{"formula": "K₃Ta₂PbO₉", "sg": "P3̄m1", "case": "neutral tantalum self-interstitial (Taᵢ), supercell of 30 atoms", "xc": "PBEsol", "density of states within about 0.4 eV of the Fermi energy [states/eV per atom]": 0.081}
{"formula": "NbRu₃Al₂", "sg": "P4/mmm", "case": "neutral niobium monovacancy (VNb), supercell of 24 atoms", "xc": "r²SCAN+SOC", "remark": "doubtful", "density of states within about 0.4 eV of the Fermi energy [states/eV per atom]": 0.693}
{"formula": "Ta₈Ga₂AlGeC₄", "sg": "Imm2", "xc": "SOGGA", "density of states within about 0.4 eV of the Fermi energy [states/eV per atom]": 0.380}
{"formula": "BaAgCuAs₂", "sg": "P4/nmm", "xc": "HSE06", "density of states within about 0.4 eV of the Fermi energy [states/eV per atom]": 0.291}
{"formula": "Pt₂Sn₃", "sg": "P6₃/mmc", "case": "gallium at the tin position (GaSn) (10-fold site), Ga doping level: 16.7%", "xc": "r²SCAN+rVV10", "density of states within about 0.4 eV of the Fermi energy [states/eV per atom]": 0.286}
{"formula": "Ta₅Ti₃C₈", "sg": "R3m", "case": "silicon at the carbon position (SiC) (site 8 of 8), Si doping level: 12.5%", "xc": "HSE06", "density of states within about 0.4 eV of the Fermi energy [states/eV per atom]": 0.299}
{"formula": "Hf3Zr3AlBi2", "sg": "P-62m", "case": "neutral Al-on-Bi antisite, 27-atom cell", "xc": "PBEsol", "density of states within about 0.4 eV of the Fermi energy [states/eV per atom]": 0.592}
{"formula": "VCo₅", "sg": "C2/m", "xc": "PBEsol", "remark": "doubtful", "density of states within about 0.4 eV of the Fermi energy [states/eV per atom]": 1.285, "spin polarization P close to the Fermi level [%]": -34.80, "largest local spin magnetic moment μ_spin [Bohr magnetons]": 1.235}